Ru [Fm-3m] | PBE | electronic density of states near the Fermi level (within about 0.2 eV) 1.113 states/eV per atom | mean carrier speed at the Fermi energy 6.667 10⁵ m/s | G<sub>H</sub> 189.7 GPa | E<sub>Hill</sub> 472.0 GPa | C<sub>11</sub> 476.3 GPa | C<sub>12</sub> 223.3 GPa [measured: Ru (hcp, P63/mmc): shear modulus = 171 GPa (298 K, approximate), Young's modulus = 422 GPa]
beta-FeB [Pnma], ISPIN = 1 | PW91 | electronic density of states near the Fermi level (within about 0.2 eV) 1.252 states/eV per atom
CoFe<sub>3</sub>S<sub>2</sub>Se<sub>2</sub> [Pm], -1% [100] uniaxial strain | PBEsol | electronic density of states near the Fermi level (within about 0.2 eV) 0.762 states/eV per atom | strain energy 0.920 meV/atom | applied uniaxial stress (σ > 0 for tension) -2.228 GPa
Heusler Pd<sub>2</sub>LiGe | PBE | electronic density of states near the Fermi level (within about 0.2 eV) 0.459 states/eV per atom | mean carrier speed at the Fermi energy 7.016 10⁵ m/s | unscreened plasma energy averaged over polarisation directions 6.793 eV | bulk resistivity × MFP, directional mean 8.099 10⁻¹⁶ Ω m²
Ir<sub>5</sub>Ce [P6/mmm], pressure: 20 GPa | LDA | electronic density of states near the Fermi level (within about 0.2 eV) 1.159 states/eV per atom
NbSi<sub>3</sub>C<sub>2</sub>Ge<sub>2</sub> [Amm2], pressure: 2.5 GPa | PBEsol | electronic density of states near the Fermi level (within about 0.2 eV) 0.324 states/eV per atom
PbPt [P6<sub>3</sub>/mmc], under biaxial strain of -0.5% in the (10-10) plane | PBEsol | electronic density of states near the Fermi level (within about 0.2 eV) 0.475 states/eV per atom | mean carrier speed at the Fermi energy 8.112 10⁵ m/s | strain energy 0.652 meV/atom | average in-plane stress (tensile positive) -0.838 GPa
CuCo2AlO4 [C2/m] | r2SCAN | electronic density of states near the Fermi level (within about 0.2 eV) 0.231 states/eV per atom